Calculated properties

DFT (r2SCAN) predicts that SnClF (space group Pnma) has a magnetic moment of 0.00 μB per atom.
DFT (r2SCAN) predicts that Hf1 K1 Li1 Te3 (space group Pnma) has a magnetic moment of 0.00 μB per atom.
DFT (r2SCAN) predicts that Ge1 O4 Tl4 (space group I41/a) has a magnetic moment of 0.00 μB per atom.
DFT (r2SCAN) predicts that KAlH4 (space group P3) has a magnetic moment of 0.00 μB per atom.